MgZnSe2 (P3m1)
functional: MACE-MPA-0+D3(BJ) (machine-learned potential)
K0: 55 GPa